Calculated properties

compound  symmetry  system  theory  result  observed
Cu3I3N2  Pmma  -  r²SCAN  E_f -0.1 eV/atom  -
GaGe2  Imm2  -  r²SCAN  crystal density 5.16 g/cc; energy above the convex hull of competing phases 104 meV/atom; E_coh 3.42 eV/atom; N(E_F) 0.39 per eV per atom  -
RbScCrF6  P4mm  -  r2SCAN+U  E_f -3.5 eV/atom  -
wurtz-stannite CdCu2Se4Si  -  -  HSE  V/N 23 Å3/atom  -
CaLiN  P6_3/mmc  -  r²SCAN  V/N 12 Å3/atom  -
CrF5Ni  Immm  -  r2SCAN+U  maximum magnetic moment on an individual atom 2.35 μ_B; volume magnetization μ_0M 0.00 T; energy advantage of parallel spin alignment over the best alternative arrangement -21.8 meV per magnetic atom  -
magnesium fluorozirconate (MgZrF6)  Fm-3m  -  GGA-PBE  net magnetization 0.0 μB per atom  -
Cr2O4(OH)·H2O  P1  -  r²SCAN  net magnetization 0.0 μB per atom  -
MnNiSe2  Pmma  double counting: following, kelvin: 600  PBEsol+DMFT at 600 K  magnetic-ion PDOS normalized to the total DOS at the poorer DMFT gap edge (0 when the gap is absent or determined by a wide band) 0.0 %  -
F6FeNaPd  P312  -  r2SCAN+U  maximum magnetic moment on an individual atom 4.10 μ_B; volume magnetization μ_0M 0.00 T; energy advantage of parallel spin alignment over the best alternative arrangement -1 meV per magnetic atom  -
Cl6CoTc  P2/m  double counting: following, kelvin: 600  PBEsol+DMFT at 600 K  magnetic-ion share of the DOS at whichever edge of that gap has the smaller share 35 %  -
hexagonal potassium germanium fluoride  P6_3mc  -  HSE  theoretical band-gap energy 8.8 eV  -
β-MnS  F-43m  -  r²SCAN  maximum magnetic moment on an individual atom 4.12 μ_B; volume magnetization μ_0M 0.00 T; energy advantage of parallel spin alignment over the best alternative arrangement -195 meV per magnetic atom  ordered moment 5 μB (β, zinc blende, for Mn)
ScF3  P6/mmm  -  HSE  theoretical direct band gap 9.16 eV  -
Ir2MgO6  P4_2/mnm  -  r²SCAN  spin polarisation of the current along its most favourable direction 0.0 %; maximal altermagnetic spin-splitting energy 0.00 eV; average altermagnetic spin splitting 0.000 eV  -
Cs3P7  R3c  -  DD-r2SCANH with spin-orbit coupling  excess of the smallest direct bandgap over the fundamental bandgap at the DD-r2SCANH level 0.00 eV  -